{"formula": "NiRh6Ir2", "sg": "P-1", "case": "193Ir Mössbauer spectroscopy", "xc": "r2SCAN", "quadrupolar splitting for Ir [mm/s]": -0.44, "electric field gradient V_zz at Ir [×10²¹ V/m²]": -2.76, "η_Q(Ir)": 0.45}
{"formula": "Rh2Pt9Zn", "sg": "P4/mmm", "xc": "r²SCAN + spin-orbit coupling", "magneto-crystalline anisotropy energy density K_MCA [MJ/m³]": -1.06, "magnetic anisotropy ΔE [meV per magnetic atom]": -0.59}
{"formula": "Sr(VO)2(PO4)2", "sg": "Fdd2", "xc": "r²SCAN+U", "one-dimensional r.m.s. amplitude of vibration of strontium atoms at 0 K [Å]": 0.041, "one-dimensional r.m.s. amplitude of vibration of vanadium atoms at 0 K [Å]": 0.038, "one-dimensional r.m.s. amplitude of vibration of phosphorus atoms at 0 K [Å]": 0.038, "one-dimensional r.m.s. amplitude of vibration of oxygen atoms at 0 K [Å]": 0.056}
{"formula": "Fe4NiRh", "sg": "C2/m", "xc": "r²SCAN + spin-orbit coupling", "Ni orbital moment for magnetization along [0.35 0 1] [μ_B]": 0.059, "Rh orbital moment for magnetization along [0.35 0 1] [μ_B]": 0.058, "Ni orbital moment for magnetization along [1 0 −0.57] [μ_B]": 0.060, "Rh orbital moment for magnetization along [1 0 −0.57] [μ_B]": 0.055}
{"formula": "Ni6RhPt", "sg": "P4/mmm", "xc": "r2SCAN", "electric field gradient V_zz at Pt [×10²¹ V/m²]": 0.60, "η_Q(Pt)": 0.00}
{"formula": "YMn2Pd8", "sg": "C2/m", "xc": "r²SCAN + spin-orbit coupling", "Mn orbital moment for magnetization along the b axis [μ_B]": 0.016, "orbital moment μ_L of Mn with magnetisation parallel to [1 0 −4] [μ_B]": 0.015}
{"formula": "Sc4Co2CuGa", "sg": "R-3m", "xc": "r²SCAN + spin-orbit coupling", "m_L(Ga) with spins along the c direction [μ_B]": -0.002, "μ_orb of Ga (spins ∥ a) [μ_B]": -0.001}
{"formula": "La2Si2O7", "sg": "P1", "case": "neutral Si vacancy (V_Si), site 1a at 0.58 0.44 0.36, Si-rich", "xc": "r2SCAN", "ΔE_f without atomic relaxation [eV]": 15.47, "ΔM_tot [μ_B]": 2}